{"compound": "low-density amorphous InGaZnO4 (4.75 g/cm³)", "system": "Ga atom (neighbours O at 1.80, 1.81, 1.84 and 1.88 Å; nearest metal In at 2.99 Å; 2.21 Å from the defect) at an O vacancy (charge +2; the missing O was bonded to 3 In and 1 Ga; nearest metals In at 2.0 Å, Ga at 2.2 Å, In at 2.4 Å, In at 2.8 Å and Zn at 3.5 Å)", "method": "LAK ΔSCF on r2SCAN geometries", "remark": "not checked against measurements; a learned potential made the glass; without the cell's charged background, about 0.2 eV higher per unit of positive charge", "Ga 2p core-level shift (CLS) from the mean Ga binding energy in the pristine film [eV]": -0.48}
{"compound": "β-Ga2O3", "space_group": "C2/m", "system": "C on O's site next to Cl on O's site, charge +1, on the O site with 3 Ga at 1.84 to 1.94 Å, atom: Ga with 4 O at 1.93 to 2.32 Å, 1 C at 1.95 Å and 1 Cl at 2.42 Å, 1.9 Å from the defect", "method": "r2SCAN ΔSCF", "remark": "such values missed their lab check, which had only other elements", "Ga 2p XPS chemical shift vs. the equivalent site in the defect-free crystal [eV]": 0.16, "Ga 2p binding energy minus its site-averaged value in the defect-free lattice [eV]": 0.11, "initial-state Ga 2p binding-energy shift with respect to the corresponding site in the pristine crystal [eV]": 0.50, "ΔE_B(Ga 2p) due to final-state effects (vs. the same site in the pristine host) [eV]": -0.34}